monoclinic Sr5Ru2N6 (#15); r²SCAN; average QTAIM atomic volume of Sr 18.7 Å³; average QTAIM atomic volume of Ru 15.4 Å³; average QTAIM atomic volume of N 17.6 Å³